Relaxed structures from a DFT study of these cases:
- a Si vacancy with added 3 H near the interface of pseudomorphic Si0.5Ge0.5 on Si(001)
- a Si vacancy near the interface of pseudomorphic Si0.5Ge0.5 on Si(001)

They can include metastable forms and reference structures, such as a clean host or a free molecule. Learned potentials proposed many of the starting structures, and made any amorphous part.

A periodic cell (Ge60H3Si179, charge -1), relaxed in r2SCAN:
242
Lattice="12.174 0 0 0 12.174 0 0 0 33.1968" pbc="T T T"
Ge 7.908 0.594 0.702
Si 11.589 1.817 0.687
Si 3.044 3.022 0.741
Si 6.674 4.264 0.685
Ge 10.344 5.471 0.679
Ge 1.832 6.67 0.727
Si 5.464 7.964 0.699
Ge 9.116 9.162 0.712
Ge 0.626 10.309 0.713
Si 4.267 11.571 0.736
Ge 0.024 0.02 2.121
Si 3.652 1.207 2.121
Ge 7.251 2.451 2.118
Ge 10.995 3.627 2.109
Si 2.413 4.817 2.121
Ge 6.074 6.109 2.063
Ge 9.784 7.316 2.138
Si 1.226 8.495 2.134
Si 4.892 9.762 2.106
Si 8.48 10.96 2.135
Si 1.863 0.613 3.522
Si 5.445 1.791 3.524
Ge 9.127 3.04 3.528
Si 0.625 4.257 3.527
Ge 4.229 5.475 3.507
Ge 7.898 6.728 3.534
Si 11.634 7.878 3.526
Ge 3.056 9.148 3.516
Si 6.681 10.361 3.518
Ge 10.317 11.555 3.515
Ge 1.223 2.426 4.947
Ge 4.862 3.618 4.947
Si 0.022 6.064 4.895
Si 3.647 7.305 4.907
Si 7.285 8.562 4.902
Ge 10.991 9.699 4.911
Si 2.466 11.003 4.91
Si 6.08 12.171 4.906
Ge 9.723 1.21 4.996
Ge 8.496 4.871 4.968
Si 7.849 0.615 6.331
Ge 1.843 6.66 6.315
Ge 5.473 7.903 6.294
Ge 9.12 9.089 6.326
Ge 0.644 10.417 6.335
Si 4.266 11.595 6.282
Si 11.575 1.814 6.376
Si 3.036 3.054 6.366
Si 6.686 4.218 6.355
Ge 10.392 5.476 6.35
Ge 3.657 1.214 7.745
Si 7.262 2.413 7.718
Si 10.99 3.624 7.726
Si 2.463 4.848 7.747
Ge 1.205 8.523 7.737
Ge 4.852 9.777 7.703
Ge 8.548 10.986 7.725
Si 0.006 0.035 7.783
Ge 6.084 6.05 7.752
Si 9.72 7.278 7.758
Si 5.484 1.861 9.145
Ge 9.128 3.015 9.077
Si 4.248 5.439 9.147
Si 7.922 6.691 9.123
Si 10.38 11.548 9.14
Si 1.819 0.616 9.156
Ge 0.629 4.237 9.155
Ge 11.527 7.903 9.177
Ge 3.036 9.15 9.178
Ge 6.7 10.366 9.151
Ge 9.736 1.182 10.548
Si 4.836 3.638 10.534
Ge 8.516 4.868 10.515
Si 10.917 9.752 10.55
Si 2.405 10.997 10.534
Ge 6.107 0.06 10.575
Si 1.264 2.411 10.565
Si 0.037 6.077 10.556
Ge 3.667 7.259 10.574
Ge 7.315 8.495 10.563
Si 3.051 3.038 11.949
Ge 10.374 5.494 11.937
Ge 0.587 10.364 11.93
Si 7.935 0.618 12.005
Ge 11.602 1.807 11.962
Ge 6.669 4.218 11.951
Si 1.829 6.632 11.955
Si 5.493 7.88 11.964
Si 9.127 9.181 11.954
Ge 4.216 11.6 11.951
Si 2.43 4.835 13.348
Ge 1.23 8.48 13.323
Ge 4.889 9.723 13.336
Si 3.65 1.255 13.352
Si 7.333 2.421 13.375
Ge 10.961 3.658 13.399
Ge 6.061 6.074 13.406
Ge 9.694 7.339 13.359
Si 8.561 10.979 13.351
Si 12.157 12.154 13.377
Ge 1.824 0.615 14.734
Si 10.358 11.558 14.75
Ge 5.484 1.828 14.777
Si 9.105 3.071 14.767
Si 0.636 4.271 14.756
Si 4.209 5.43 14.771
Si 7.909 6.665 14.788
Ge 11.559 7.936 14.781
Ge 3.065 9.075 14.786
Ge 6.737 10.373 14.763
Ge 9.733 1.231 16.144
Ge 1.224 2.465 16.187
Si 4.87 3.669 16.178
Si 8.514 4.864 16.165
Ge 0.002 6.063 16.191
Si 3.64 7.22 16.163
Ge 7.313 8.494 16.191
Si 10.964 9.772 16.157
Ge 2.444 10.955 16.192
Si 6.092 12.172 16.19
Si 7.902 0.617 17.547
Si 6.693 4.276 17.546
Si 5.431 7.849 17.526
Si 9.189 9.12 17.536
Si 11.56 1.833 17.573
Si 3.08 3.056 17.57
Si 10.313 5.461 17.566
Si 1.84 6.692 17.577
Si 0.584 10.351 17.565
Si 4.289 11.574 17.568
Si 4.752 9.661 18.84
Si 8.649 10.984 18.837
Si 0.024 0.015 18.928
Si 3.678 1.227 18.93
Si 7.307 2.446 18.913
Si 10.943 3.648 18.931
Si 2.445 4.87 18.938
Si 6.1 6.09 18.939
Si 9.711 7.291 18.932
Si 1.177 8.513 18.924
H 7.588 10.488 19.739
H 5.909 9.816 19.76
Si 1.846 0.622 20.282
Si 5.479 1.882 20.293
Si 9.125 3.039 20.294
Si 0.605 4.263 20.282
Si 4.26 5.507 20.293
Si 7.886 6.755 20.337
Si 11.538 7.897 20.283
Si 2.991 9.123 20.281
Si 10.39 11.569 20.289
H 6.419 11.12 20.939
Si 7.256 8.669 21.543
Si 9.733 1.209 21.643
Si 1.216 2.44 21.645
Si 8.516 4.885 21.623
Si 0 6.086 21.65
Si 2.43 10.964 21.644
Si 6.043 0.128 21.737
Si 4.866 3.692 21.656
Si 3.669 7.33 21.658
Si 10.93 9.721 21.653
Si 7.922 0.628 23.04
Si 11.559 1.827 23.003
Si 3.04 3.054 23.007
Si 6.703 4.283 23.011
Si 10.338 5.485 23.003
Si 1.835 6.702 23.001
Si 5.547 7.926 22.965
Si 9.07 9.09 22.968
Si 0.596 10.343 22.996
Si 4.234 11.58 23.036
Si 4.88 9.724 24.345
Si 8.522 10.932 24.347
Si 3.629 1.23 24.383
Si 7.313 2.458 24.379
Si 10.953 3.659 24.362
Si 2.434 4.877 24.37
Si 6.071 6.107 24.364
Si 9.747 7.322 24.363
Si 1.217 8.524 24.366
Si 12.165 12.171 24.363
Si 1.808 0.616 25.735
Si 5.477 1.831 25.724
Si 9.136 3.055 25.738
Si 0.605 4.267 25.725
Si 4.264 5.471 25.731
Si 7.915 6.698 25.714
Si 11.569 7.908 25.731
Si 3.053 9.13 25.711
Si 6.693 10.348 25.714
Si 10.335 11.558 25.718
Si 9.738 1.214 27.085
Si 1.208 2.443 27.092
Si 4.865 3.647 27.093
Si 8.522 4.881 27.09
Si 0.006 6.091 27.096
Si 3.649 7.303 27.079
Si 7.304 8.522 27.077
Si 10.957 9.739 27.085
Si 2.436 10.955 27.075
Si 6.085 12.172 27.077
Si 7.906 0.608 28.442
Si 11.561 1.827 28.45
Si 6.696 4.257 28.448
Si 5.477 7.907 28.434
Si 9.125 9.133 28.444
Si 0.612 10.351 28.438
Si 4.258 11.566 28.438
Si 3.041 3.041 28.451
Si 10.349 5.482 28.451
Si 1.833 6.697 28.453
Si 0.012 0.002 29.805
Si 3.647 1.212 29.806
Si 7.299 2.428 29.811
Si 10.956 3.653 29.811
Si 2.443 4.872 29.811
Si 6.08 6.083 29.803
Si 9.731 7.307 29.807
Si 1.219 8.53 29.804
Si 4.868 9.733 29.79
Si 8.518 10.961 29.806
Si 1.835 0.602 31.18
Si 5.465 1.826 31.172
Si 9.129 3.036 31.167
Si 0.62 4.253 31.165
Si 4.264 5.477 31.18
Si 7.899 6.695 31.165
Si 11.562 7.919 31.155
Si 3.05 9.133 31.163
Si 6.684 10.348 31.157
Si 10.355 11.572 31.155
Si 9.767 1.219 32.526
Si 1.236 2.433 32.541
Si 4.849 3.645 32.547
Si 8.485 4.854 32.513
Si 0.006 6.09 32.495
Si 3.669 7.317 32.529
Si 7.278 8.523 32.52
Si 10.956 9.746 32.507
Si 2.472 10.954 32.538
Si 6.056 12.163 32.521

A periodic cell (Ge60H3Si179, charge -1), relaxed in r2SCAN:
242
Lattice="12.174 0 0 0 12.174 0 0 0 33.1968" pbc="T T T"
Ge 7.906 0.598 0.702
Si 11.587 1.821 0.687
Si 3.042 3.026 0.742
Si 6.671 4.269 0.685
Ge 10.341 5.475 0.678
Ge 1.831 6.675 0.727
Si 5.462 7.968 0.699
Ge 9.113 9.166 0.712
Ge 0.625 10.315 0.713
Si 4.265 11.575 0.737
Ge 0.022 0.025 2.122
Si 3.65 1.212 2.121
Ge 7.248 2.456 2.118
Ge 10.993 3.632 2.109
Si 2.411 4.821 2.121
Ge 6.071 6.113 2.063
Ge 9.782 7.321 2.138
Si 1.224 8.501 2.134
Si 4.889 9.766 2.106
Si 8.477 10.965 2.135
Si 1.86 0.619 3.522
Si 5.442 1.796 3.525
Ge 9.124 3.046 3.528
Si 0.622 4.262 3.527
Ge 4.226 5.481 3.507
Ge 7.896 6.733 3.533
Si 11.631 7.883 3.525
Ge 3.053 9.153 3.517
Si 6.679 10.367 3.518
Ge 10.315 11.56 3.515
Si 6.077 0.002 4.906
Ge 1.22 2.432 4.947
Ge 4.859 3.624 4.947
Si 0.02 6.069 4.894
Si 3.644 7.31 4.907
Si 7.282 8.567 4.902
Ge 10.988 9.705 4.911
Si 2.463 11.008 4.91
Ge 9.72 1.215 4.995
Ge 8.493 4.876 4.968
Si 7.846 0.62 6.331
Ge 10.389 5.482 6.35
Ge 1.84 6.665 6.315
Ge 5.47 7.909 6.293
Ge 9.117 9.095 6.325
Ge 0.641 10.422 6.335
Si 4.263 11.601 6.281
Si 11.571 1.82 6.376
Si 3.033 3.06 6.366
Si 6.682 4.224 6.355
Ge 3.654 1.22 7.745
Si 7.259 2.419 7.717
Si 10.987 3.63 7.726
Si 2.46 4.854 7.747
Ge 1.201 8.529 7.737
Ge 4.85 9.782 7.702
Ge 8.545 10.992 7.724
Si 0.003 0.041 7.782
Ge 6.081 6.056 7.752
Si 9.716 7.284 7.757
Si 5.481 1.868 9.145
Ge 9.124 3.022 9.076
Si 4.244 5.447 9.147
Si 7.919 6.698 9.123
Si 10.376 11.554 9.139
Si 1.815 0.622 9.155
Ge 0.625 4.243 9.154
Ge 11.524 7.91 9.175
Ge 3.033 9.156 9.178
Ge 6.696 10.373 9.15
Ge 9.731 1.189 10.546
Si 4.832 3.645 10.532
Ge 8.513 4.875 10.515
Si 10.913 9.758 10.549
Si 2.401 11.003 10.533
Ge 6.104 0.066 10.575
Si 1.26 2.417 10.564
Si 0.034 6.085 10.553
Ge 3.662 7.266 10.575
Ge 7.312 8.502 10.562
Si 3.048 3.045 11.948
Ge 10.372 5.502 11.936
Ge 0.584 10.37 11.929
Ge 4.212 11.606 11.95
Si 7.932 0.625 12.004
Ge 11.596 1.814 11.961
Ge 6.665 4.225 11.95
Si 1.823 6.639 11.956
Si 5.49 7.887 11.964
Si 9.123 9.188 11.954
Si 2.428 4.842 13.347
Ge 1.222 8.487 13.325
Ge 4.884 9.729 13.335
Si 3.646 1.262 13.351
Si 7.329 2.429 13.373
Ge 10.961 3.668 13.396
Ge 6.057 6.081 13.406
Ge 9.69 7.346 13.36
Si 8.557 10.986 13.351
Si 12.15 12.161 13.374
Ge 1.815 0.627 14.728
Ge 5.481 1.833 14.775
Si 9.103 3.083 14.76
Si 0.637 4.276 14.756
Si 4.206 5.436 14.771
Si 7.905 6.67 14.787
Ge 11.55 7.948 14.786
Ge 3.059 9.082 14.784
Ge 6.731 10.384 14.762
Si 10.354 11.565 14.75
Ge 9.735 1.245 16.134
Si 6.088 0.005 16.193
Ge 1.226 2.473 16.192
Si 4.864 3.673 16.176
Si 8.507 4.868 16.166
Ge 0.004 6.071 16.187
Si 3.635 7.228 16.163
Ge 7.306 8.499 16.186
Si 10.949 9.782 16.169
Ge 2.429 10.965 16.18
Si 7.908 0.64 17.535
Si 6.688 4.266 17.546
Si 5.427 7.862 17.523
Si 9.164 9.135 17.548
Si 11.559 1.838 17.571
Si 3.084 3.055 17.579
Si 10.316 5.459 17.557
Si 1.838 6.697 17.579
Si 0.579 10.359 17.565
Si 4.266 11.591 17.553
Si 4.734 9.683 18.82
Si 8.642 11.017 18.84
Si 0.029 0.022 18.931
Si 3.699 1.236 18.946
Si 7.281 2.438 18.928
Si 10.941 3.652 18.933
Si 2.443 4.873 18.936
Si 6.073 6.083 18.921
Si 9.733 7.3 18.916
Si 1.185 8.522 18.923
H 5.877 10.036 19.68
H 7.504 10.759 19.749
Si 1.856 0.624 20.279
Si 9.12 3.025 20.286
Si 0.606 4.26 20.282
Si 4.258 5.488 20.302
Si 7.91 6.678 20.277
Si 11.549 7.9 20.286
Si 2.994 9.142 20.287
Si 10.389 11.59 20.288
Si 5.508 1.791 20.351
H 6.944 9.644 21.043
Si 6.13 12.034 21.529
Si 1.216 2.437 21.646
Si 4.871 3.653 21.636
Si 8.518 4.854 21.64
Si 0.001 6.083 21.649
Si 3.651 7.323 21.641
Si 10.956 9.738 21.642
Si 9.71 1.206 21.662
Si 2.457 10.982 21.659
Si 7.345 8.409 21.754
Si 7.835 0.596 22.965
Si 11.553 1.825 22.999
Si 3.048 3.042 23.005
Si 6.691 4.252 23.011
Si 10.345 5.473 23.005
Si 1.829 6.7 23.005
Si 5.464 7.891 23.044
Si 9.161 9.117 23.047
Si 0.614 10.359 22.997
Si 4.323 11.612 22.964
Si 4.868 9.767 24.344
Si 8.509 10.975 24.349
Si 12.167 0.004 24.366
Si 3.643 1.204 24.36
Si 7.318 2.419 24.359
Si 10.954 3.65 24.369
Si 2.435 4.867 24.363
Si 6.077 6.066 24.387
Si 9.763 7.293 24.39
Si 1.219 8.531 24.363
Si 1.818 0.623 25.726
Si 5.475 1.827 25.71
Si 9.125 3.05 25.731
Si 0.607 4.266 25.725
Si 4.253 5.464 25.741
Si 7.914 6.693 25.731
Si 11.581 7.913 25.743
Si 3.051 9.143 25.712
Si 6.694 10.347 25.715
Si 10.334 11.571 25.718
Si 6.083 0.001 27.073
Si 9.737 1.222 27.088
Si 1.208 2.441 27.09
Si 4.869 3.637 27.09
Si 8.526 4.871 27.096
Si 0.008 6.088 27.099
Si 3.648 7.311 27.076
Si 7.302 8.525 27.081
Si 10.951 9.749 27.085
Si 2.43 10.965 27.075
Si 7.904 0.61 28.44
Si 3.041 3.043 28.449
Si 6.694 4.256 28.449
Si 5.475 7.909 28.437
Si 9.125 9.135 28.446
Si 0.609 10.358 28.439
Si 4.258 11.568 28.436
Si 11.561 1.834 28.451
Si 10.349 5.484 28.455
Si 1.833 6.703 28.453
Si 0.009 0.008 29.806
Si 3.648 1.215 29.805
Si 7.297 2.428 29.812
Si 10.956 3.655 29.815
Si 2.442 4.874 29.809
Si 6.078 6.084 29.803
Si 9.731 7.31 29.809
Si 1.216 8.536 29.804
Si 4.866 9.737 29.79
Si 8.516 10.964 29.806
Si 1.834 0.607 31.179
Si 5.463 1.829 31.173
Si 9.126 3.04 31.168
Si 0.619 4.258 31.166
Si 4.261 5.481 31.18
Si 7.897 6.699 31.165
Si 11.561 7.924 31.157
Si 3.048 9.137 31.163
Si 6.682 10.351 31.157
Si 10.353 11.576 31.156
Si 9.764 1.223 32.527
Si 1.235 2.437 32.541
Si 4.846 3.649 32.547
Si 8.482 4.858 32.514
Si 0.005 6.094 32.496
Si 3.666 7.321 32.529
Si 7.276 8.526 32.519
Si 10.954 9.751 32.508
Si 2.47 10.959 32.538
Si 6.054 12.166 32.522

A periodic cell (Ge60H3Si179, charge -1), relaxed in r2SCAN:
242
Lattice="12.174 0 0 0 12.174 0 0 0 33.1968" pbc="T T T"
Ge 7.899 0.593 0.699
Si 11.58 1.816 0.684
Si 3.035 3.021 0.738
Si 6.664 4.264 0.681
Ge 10.335 5.469 0.675
Ge 1.824 6.669 0.723
Si 5.456 7.963 0.696
Ge 9.107 9.16 0.709
Ge 0.618 10.309 0.709
Si 4.258 11.57 0.733
Ge 0.015 0.019 2.118
Si 3.644 1.206 2.117
Ge 7.242 2.451 2.115
Ge 10.987 3.626 2.106
Si 2.405 4.816 2.117
Ge 6.065 6.108 2.059
Ge 9.775 7.315 2.135
Si 1.218 8.495 2.131
Si 4.883 9.761 2.102
Si 8.471 10.96 2.132
Si 1.854 0.613 3.518
Si 5.436 1.79 3.521
Ge 9.118 3.04 3.525
Si 0.616 4.257 3.524
Ge 4.22 5.475 3.503
Ge 7.889 6.728 3.53
Si 11.625 7.878 3.521
Ge 3.047 9.148 3.513
Si 6.673 10.361 3.514
Ge 10.308 11.555 3.512
Ge 1.214 2.426 4.944
Ge 4.852 3.618 4.943
Si 0.014 6.064 4.89
Si 3.638 7.305 4.904
Si 7.276 8.562 4.898
Ge 10.982 9.699 4.908
Si 2.457 11.003 4.906
Si 6.071 12.171 4.902
Ge 9.714 1.21 4.992
Ge 8.488 4.871 4.965
Si 7.84 0.615 6.328
Ge 10.384 5.477 6.346
Ge 1.835 6.66 6.311
Ge 5.465 7.904 6.29
Ge 9.111 9.089 6.322
Ge 0.635 10.416 6.331
Si 4.257 11.595 6.278
Si 11.566 1.815 6.373
Si 3.027 3.055 6.363
Si 6.676 4.219 6.35
Ge 3.649 1.214 7.741
Si 7.252 2.414 7.713
Si 10.981 3.626 7.722
Si 2.454 4.849 7.744
Ge 6.076 6.051 7.748
Ge 1.197 8.524 7.733
Ge 4.844 9.777 7.699
Ge 8.54 10.986 7.722
Si 12.171 0.035 7.779
Si 9.71 7.279 7.755
Si 5.476 1.862 9.142
Ge 9.117 3.017 9.072
Si 4.24 5.442 9.143
Si 7.913 6.693 9.12
Ge 6.691 10.367 9.148
Si 10.372 11.548 9.136
Si 1.81 0.616 9.151
Ge 0.62 4.239 9.151
Ge 11.519 7.905 9.172
Ge 3.028 9.151 9.175
Ge 9.725 1.185 10.541
Si 4.827 3.639 10.528
Ge 8.506 4.869 10.512
Si 10.91 9.753 10.547
Si 2.398 10.998 10.53
Ge 6.098 0.06 10.572
Si 1.255 2.412 10.559
Si 0.029 6.081 10.552
Ge 3.66 7.261 10.571
Ge 7.306 8.496 10.56
Si 3.042 3.041 11.943
Ge 6.658 4.219 11.948
Ge 10.365 5.5 11.932
Ge 0.582 10.364 11.928
Ge 4.208 11.598 11.948
Si 7.928 0.618 12
Ge 11.591 1.808 11.954
Si 1.821 6.635 11.952
Si 5.484 7.884 11.964
Si 9.119 9.184 11.95
Si 3.638 1.257 13.343
Si 2.428 4.839 13.343
Ge 1.232 8.483 13.324
Ge 4.881 9.724 13.34
Si 8.551 10.98 13.349
Si 7.32 2.42 13.37
Ge 10.957 3.664 13.389
Ge 6.049 6.074 13.402
Ge 9.683 7.343 13.357
Si 12.15 12.158 13.368
Ge 1.816 0.611 14.724
Si 0.633 4.274 14.748
Si 10.354 11.558 14.742
Ge 5.471 1.817 14.772
Si 9.098 3.077 14.752
Si 4.199 5.444 14.774
Si 7.893 6.674 14.784
Ge 11.554 7.94 14.772
Ge 3.06 9.078 14.798
Ge 6.731 10.378 14.766
Ge 9.731 1.24 16.125
Ge 1.22 2.464 16.174
Si 4.858 3.667 16.16
Si 8.505 4.869 16.152
Ge 0.01 6.07 16.182
Si 3.666 7.239 16.184
Ge 7.284 8.491 16.197
Si 10.966 9.775 16.154
Ge 2.46 10.969 16.198
Si 6.061 12.164 16.199
Si 7.896 0.628 17.514
Si 6.678 4.278 17.526
Si 10.315 5.459 17.544
Si 9.176 9.126 17.514
Si 11.556 1.829 17.559
Si 3.077 3.045 17.561
Si 1.847 6.703 17.569
Si 5.408 7.951 17.589
Si 0.593 10.347 17.554
Si 4.302 11.494 17.61
Si 8.632 10.995 18.807
Si 0.017 0.008 18.915
Si 3.676 1.201 18.901
Si 7.293 2.446 18.894
Si 10.941 3.648 18.915
Si 2.441 4.868 18.919
Si 6.066 6.102 18.896
Si 9.731 7.299 18.904
Si 1.215 8.526 18.928
Si 5.013 9.764 19.018
H 7.432 10.574 19.558
Si 3.083 9.162 20.21
Si 1.846 0.617 20.267
Si 5.461 1.884 20.274
Si 9.12 3.023 20.27
Si 0.603 4.259 20.267
Si 4.253 5.506 20.282
Si 7.908 6.653 20.26
Si 11.556 7.894 20.262
Si 10.371 11.567 20.27
H 6.857 9.471 20.842
H 6.267 11.162 20.806
Si 9.73 1.204 21.632
Si 1.211 2.433 21.628
Si 4.853 3.69 21.639
Si 8.521 4.845 21.628
Si 12.168 6.081 21.634
Si 3.635 7.343 21.614
Si 10.949 9.723 21.624
Si 2.436 10.948 21.613
Si 6.024 0.13 21.715
Si 7.329 8.385 21.725
Si 7.912 0.617 23.014
Si 11.557 1.823 22.99
Si 3.031 3.049 22.996
Si 6.69 4.262 23.001
Si 10.342 5.47 22.993
Si 1.825 6.702 22.984
Si 5.451 7.88 23.023
Si 9.144 9.113 23.014
Si 0.605 10.346 22.977
Si 4.219 11.585 23.02
Si 1.209 8.523 24.349
Si 4.864 9.741 24.35
Si 12.162 12.167 24.349
Si 3.62 1.228 24.377
Si 7.304 2.44 24.369
Si 10.949 3.648 24.358
Si 2.424 4.875 24.354
Si 6.068 6.069 24.383
Si 9.748 7.293 24.372
Si 8.511 10.947 24.358
Si 1.799 0.615 25.727
Si 5.467 1.824 25.718
Si 9.127 3.047 25.729
Si 0.6 4.264 25.718
Si 4.245 5.461 25.733
Si 7.908 6.691 25.723
Si 11.569 7.908 25.727
Si 3.036 9.13 25.709
Si 6.684 10.342 25.718
Si 10.337 11.562 25.715
Si 9.731 1.214 27.083
Si 1.201 2.441 27.086
Si 4.859 3.639 27.09
Si 8.517 4.868 27.09
Si 12.171 6.085 27.089
Si 3.64 7.302 27.074
Si 7.296 8.517 27.079
Si 10.947 9.738 27.08
Si 2.424 10.956 27.072
Si 6.076 12.17 27.076
Si 7.899 0.605 28.438
Si 11.555 1.827 28.446
Si 3.032 3.038 28.447
Si 6.688 4.253 28.446
Si 10.342 5.478 28.448
Si 1.822 6.696 28.447
Si 5.466 7.903 28.433
Si 9.119 9.13 28.442
Si 0.603 10.35 28.436
Si 4.249 11.562 28.434
Si 0.003 0.001 29.802
Si 3.64 1.21 29.802
Si 7.291 2.424 29.809
Si 10.949 3.65 29.809
Si 2.433 4.87 29.805
Si 6.071 6.08 29.8
Si 9.723 7.303 29.804
Si 1.21 8.528 29.8
Si 4.859 9.731 29.787
Si 8.51 10.958 29.803
Si 1.827 0.601 31.176
Si 5.457 1.823 31.17
Si 9.121 3.034 31.163
Si 0.612 4.252 31.162
Si 4.253 5.476 31.176
Si 7.891 6.694 31.162
Si 11.553 7.917 31.151
Si 3.041 9.131 31.16
Si 6.675 10.345 31.153
Si 10.347 11.57 31.152
Si 9.758 1.218 32.523
Si 1.228 2.431 32.537
Si 4.839 3.643 32.543
Si 8.476 4.853 32.51
Si 12.171 6.088 32.492
Si 3.66 7.315 32.526
Si 7.27 8.521 32.516
Si 10.947 9.744 32.503
Si 2.463 10.953 32.534
Si 6.048 12.161 32.518
